Calculated properties

Compound & Space group & Theory & Remark & Result \\
\hline
KGaGeSe$_{3}$S & P1 & HISS & doubtful & hole mass (harmonic mean over directions) 1.055 m_e \\
LuInSe$_{2}$ & R$\bar{3}$m & WC & - & hole mass (harmonic mean over directions) 0.176 m_e \\
Pt2Si2S3O3 & Cm & r2SCAN+rVV10 & - & hole mass (harmonic mean over directions) 1.027 m_e; highest zone-centre vibration of the computed cell 951.7 cm⁻¹ \\
LiMgGaO$_{3}$ & Imm2 & DFT (PBEsol) & doubtful & hole mass (harmonic mean over directions) 1.561 m_e \\
YGaTe$_{2}$ & Amm2 & r2SCAN meta-GGA & - & hole mass (harmonic mean over directions) 0.117 m_e; shear modulus (Hill average) 36.08 GPa; Young's modulus (Hill average) 88.69 GPa; Poisson's ratio (Hill average) 0.229; longitudinal speed of sound in a polycrystal 4.005 km/s; transverse speed of sound in a polycrystal 2.375 km/s \\
BaLa$_{2}$HfO$_{6}$ & R3 & r2SCAN meta-GGA & - & hole mass (harmonic mean over directions) 1.696 m_e; shear modulus (Hill average) 38.65 GPa; Young's modulus (Hill average) 103.4 GPa; elastic constant C11 207.9 GPa; elastic constant C12 121.8 GPa \\
Mg$_{4}$SnSe$_{5}$ & Immm & PBEsol+D3(BJ) & - & hole mass (harmonic mean over directions) 0.212 m_e \\
Li$_{2}$MgSiSe$_{4}$ & I$\bar{4}$ & DFT-LDA & doubtful & hole mass (harmonic mean over directions) 1.020 m_e \\
Na5H4Cl & Immm & r2SCAN meta-GGA & doubtful & hole mass (harmonic mean over directions) 1.942 m_e \\
YAl$_{2}$GaN$_{4}$ & Pm & r2SCAN meta-GGA & - & hole mass (harmonic mean over directions) 2.307 m_e \\
BaMgN$_{12}$ & F222 & DFT (PBEsol) & doubtful & hole mass (harmonic mean over directions) 1.934 m_e \\
BeAl$_{2}$SiN$_{4}$ & I$\bar{4}$2m & rMGGAC & doubtful & hole mass (harmonic mean over directions) 0.744 m_e \\